Calculated properties

- diamond cubic Si, Yᵢ defect, charge 0, spin 3/2, about Td symmetry, nucleus: Si with 4 Si at 2.30 to 2.50 Å and 1 Y at 2.57 Å, 2.57 Å from the atom with the most spin, mean of 4 alike: HSE06 hybrid DFT (remark: the ground state is unsure; probably depends on the cell's size; the isotropic part lacks core polarization) ²⁹Si A-tensor principal component of least magnitude -24.4 MHz, ²⁹Si hyperfine parameter A_2 (principal values ordered by magnitude) -24.4 MHz, ²⁹Si HF tensor principal value A_ii (largest in magnitude) -27.8 MHz
- beta-Si3N4 [P63/m], Mg on Si's site next to a vacancy of N, charge 0, spin 1/2, on the N site with 3 Si at a mean 1.73 Å, about Cs symmetry, nucleus: Si with 3 N at 1.69 Å, 3.42 Å from the atom with the most spin: HSE06 hybrid DFT (remark: this charge is never the stable one; the isotropic part lacks core polarization) ²⁹Si A-tensor principal component of least magnitude -108 MHz, ²⁹Si hyperfine parameter A_2 (principal values ordered by magnitude) -108 MHz, ²⁹Si HF tensor principal value A_ii (largest in magnitude) -164 MHz